First-principles data

monoclinic strontium bismuth scandium oxide Sr2BiScO6 (P21/c) by r²SCAN → fixed-lattice temperature coefficient of the bandgap dE_g/dT around 300 K using r2SCAN phonons -0.760 meV/K
monoclinic iron chromium oxide Fe2Cr3O12 (P21/c) by r2SCAN+U → bulk modulus 27 GPa
beta′-CuZn by r2SCAN+rVV10, from the Fermi surface → mean intraband plasma frequency 9.97 eV
hexagonal iridium oxide IrO3 (P6322) by r²SCAN → formation energy from the elements -0.61 eV per atom
(SF3)(BF4) (R3) by HSE06+D3 → calculated smallest direct gap 7.98 eV, D_calc 1.76 g/cc, decomposition energy (negative if stable) 16 meV per atom
orthorhombic Si2ON2 (Pbcn) by r²SCAN → rigidity modulus 102 GPa, Young's modulus (Y) 243 GPa [experiment: Si2ON2 (Cmc21): shear modulus 92 GPa (ceramic, hot-pressed), Young's modulus 220 GPa (ceramic, hot-pressed)]
Be2Mn2Al3Rh5Se16 (P2/m) by r²SCAN → largest atomic magnetic moment 4.17 μ_B, energy of the lowest non-ferromagnetic order relative to the ferromagnetic state -19 meV per magnetic atom
Ba3Pd2S (Cmmm), spin-orbit: if heavy by r2SCAN with the coupling to phonons → electronic heat capacity coefficient calculated with r2SCAN, after any correction for spin-orbit interaction 2.77 mJ/(mol K²)
monoclinic CsGeSbS4 (P21) by r2SCAN+rVV10 → D_calc 3.76 g/cc, decomposition energy (negative if stable) -4 meV per atom, energy of cohesion 3.58 eV per atom
orthorhombic BiAsO3 (Pna21) by r²SCAN → electronic part of the relative permittivity at the r²SCAN level 4.88
orthorhombic PbThTeO6 (P212121) by GGA-PBEsol → V/N 14.8 Å³/atom
KBaBiUO7 (Imma), temperature: 900, bands: hse06, carriers: electrons, doping: 19 by AMSET without the carriers' screening of phonons (r2SCAN's bands fitted to HSE06's, without spin-orbit coupling) → electron mobility at 900 K (AMSET) 1 cm²/(V s), electron mobility μe at 900 K along the second-highest-mobility axis (AMSET) 0.0 cm²/(V s), ratio of POP to total scattering rate for electrons in the pristine crystal at T = 900 K 94 %, electron POP scattering rate at 900 K (undoped crystal) 1082.9 per ps, electron mobility at n = 10¹⁹ cm⁻³ and 900 K (AMSET) 1 cm²/(V s), σ (AMSET, ne = 10¹⁹ cm⁻³, T = 900 K) 1 S/cm
monoclinic manganese vanadium fluoride Mn2V3F10 (C2/m) by r2SCAN+U → D_calc 3.92 g/cc, decomposition energy (negative if stable) 22 meV per atom
monoclinic strontium manganese oxide Sr7Mn4O15 (P21/c), temperature: 300, mass of: Sr, mass: 137.3 by Boltzmann equation in r2SCAN+U, with Sr's mass set to 137.3 → r2SCAN+U BTE mode-averaged phonon linewidth normalized by frequency at room temperature with mass substitution on one element 3.01 %, fraction of κL due to wave-like tunneling at room temperature from the r2SCAN+U Boltzmann transport equation with one element's atomic mass altered 34.45 %, ratio of four-phonon to total scattering for heat-transporting modes at room temperature in an r2SCAN+U BTE calculation with the mass of one atomic species altered 12.1 %, mean free path Λ50 at which the normalised cumulative κ_lat reaches 0.5 (r²SCAN+U BTE, one element's mass modified, T = 300 K) 17.8 nm
Zn2Sn3O8 (P63mc) by HSE06 → calculated band gap 3.29 eV
MgGa3 (Pm-3m) by r²SCAN → transport spin polarization (negative if minority spins dominate) 0.00 %, minimum plasma frequency over all directions 9.71 eV, max. eigenvalue of the ωp tensor 9.71 eV, ρ0λ 7.8 10⁻¹⁶ Ω m², ρ × λ (best axis) 7.8 10⁻¹⁶ Ω m², worst-axis ρλ product 7.8 10⁻¹⁶ Ω m²
orthorhombic CsGeBi (Pnma) by r²SCAN → calculated band gap 1.67 eV
orthorhombic Fe2Se3S(010) (Pmn21), non-spin-polarized by r2SCAN+rVV10 → surface energy per unit area 1.65 J m-2
orthorhombic RuO(OH) (Pmn21), double counting: following, bands: r2scan, kelvin: 600 by r2SCAN+DMFT at 600 K → relative resistivity variation (assumed scattering rate 1/τ → 0.1/τ) 40 %, paramagnetic DMFT electronic thermal conductivity at 600 K 4.5 W/m-K
monoclinic bismuth mercury oxide Bi2HgO4 (C2/m) by r²SCAN → electronic part of the relative permittivity at the r²SCAN level 5.78
tetragonal Hf3GeO8 (I-42m) by r²SCAN → calculated smallest direct gap 5.40 eV
Ti4Ge2N7 (P-3m1) by r2SCAN+rVV10 → formation energy from the elements -1.31 eV per atom
tetragonal magnesium iron fluoride Mg2FeF6 (P42/mnm) by r2SCAN+U → D_calc 3.56 g/cc, decomposition energy (negative if stable) 6 meV per atom
hexagonal iridium boride Ir2B(10-11) (P63/mmc) by r²SCAN → surface energy per unit area 2.17 J m-2
hexagonal Mg2TeSe (P63/mmc) by DD-RSH-CAM with spin-orbit coupling → calculated band gap 1.50 eV
orthorhombic Pd2B2O5 (Pmma) by r²SCAN → V/N 14.7 Å³/atom
LaCo2Ga (Pmma) by r²SCAN (remark: the magnetic order is undecided) → largest atomic magnetic moment 1.77 μ_B, Js 0.00 T, modulus of the electron spin polarization P(EF) 0.00 %, energy of the lowest non-ferromagnetic order relative to the ferromagnetic state -1 meV per magnetic atom
tetragonal Ca2MgB2N4 (I-42d) by GGA-PBEsol → V/N 13.2 Å³/atom
cubic Mg4Pt7Ga6 intermetallic (Im-3m) by Eliashberg theory (on r2SCAN's linear response, with PBEsol's spin-orbit correction) → electron–phonon coupling constant times mean square phonon energy (r2SCAN, including any spin–orbit correction) 110 meV², ω_log 12.4 meV
cubic TaNiAl intermetallic (F-43m), temperature: 300 by r²SCAN → lattice thermal conductivity κL in the c direction at room temperature from the phonon BTE with the r2SCAN functional 40.60 W/m-K
rock-salt InP (Fm-3m), spin-orbit: if heavy by r²SCAN → logarithmic average phonon frequency ω_log in r2SCAN, including any spin-orbit correction 14.0 meV, r2SCAN London penetration depth λL in the clean limit, including any SOC correction 46 nm, clean-limit coherence length (r2SCAN, with any SOC correction) 37 nm, relative spread of the superconducting gap over the Fermi surface (r2SCAN, with any SOC correction) 65 %, electron–phonon coupling constant times mean square phonon energy (r2SCAN, including any spin–orbit correction) 314 meV², defect-free depairing current density jdp 128 MA/cm²
BaBS3 (P1) by TASK → excess of the minimum direct energy gap over Eg (DFT, TASK functional) 0.02 eV